Crystal; Space group; Case; Functional; Remark; E − E(Cm order, 50% unlike pairs) [meV per atom]
MgAg2SnTe3Se; No. 38; Cm configuration, 42% heteroatomic pairs; optB88-vdW; doubtful: it includes the strain energy of another functional's geometry; 5.751
Sn2SSe3; C2/m; C2/m order with 39% unlike pairs; HSE06+D3(BJ); doubtful: it includes the strain energy of another functional's geometry; -0.655
ordered InTe0.25Se0.25S0.5; No. 1; Cm configuration, 60% heteroatomic pairs; MACE-MPA-0+D3(BJ) (machine-learned potential); -; 3.276